Simulation summary

[transition-state theory on r²SCAN+rVV10] alpha-cristobalite SiO2 (101) surface, single silanol coverage 4.9 /nm², reaction O-SiH(NMe2)2* + H2O2 → O-Si(NMe2)2(OH)* + H2O (oxidant's insertion; following O-H* + SiH(NMe2)3 → O-SiH(NMe2)2* + HNMe2; the grafted Si is bonded to one O of the surface), surface supercell of 1.63 nm² (remark: not checked against measurements): base-10 logarithm of the rate constant (s⁻¹) at 300 °C, with the adsorbed state as the initial state = 6.0, base-10 logarithm of the rate constant (s⁻¹) at 400 °C, with the adsorbed state as the initial state = 7.1
[transition-state theory on HSE06-D3(BJ)//r²SCAN+rVV10] otherwise bare Si(001)-(2×1), reaction SiHCl* → SiCl* + H* (decomposition of an adsorbed fragment; the group's H moves to a surface Si atom that is bonded to its site) bridging neighbouring atoms of two dimers in one row (Si and Si), surface supercell of 2.36 nm² (remark: r2SCAN+rVV10 missed its lab check on barriers; a spin crossing wasn't calculated; a state with two lone dangling bonds may have a lower, spin-polarized form): lg(k/s⁻¹) at 400 °C = 6.6, lg(k/s⁻¹) at 600 °C = 8.1, lg(k/s⁻¹) at 800 °C = 9.1, lg(k/s⁻¹) at 1000 °C = 9.8
[transition-state theory on HSE06-D3(BJ)//r²SCAN+rVV10] OH/H-terminated Si0.5Ge0.5(100) (OH on Si and H on Ge in each dimer, alternating sides of the row), etch step (*Ge)(*GeH)(*Si)Si(OH) + HF(g) + HF(g) → (*GeH)(*Si)SiF(OH) + *GeH + HF(g) (HF breaking the Si-Ge back bond, with a second HF as the proton's relay), silicon atom with starting bonds of 1.66 Å to oxygen, 2.36 Å to silicon and 2.39 and 2.47 Å to germanium, losing the 2.39 Å bond, 1.22 nm² simulation cell (remark: r2SCAN+rVV10 missed its lab check on barriers; one random arrangement of the alloy): log10 of the forward rate constant (s⁻¹) at 25 °C, starting from the adsorbed reactant = -15.8, log10 of the forward rate constant (s⁻¹) at 250 °C, starting from the adsorbed reactant = -3.5, log10 of the forward rate constant (s⁻¹) at 600 °C, starting from the adsorbed reactant = 3.1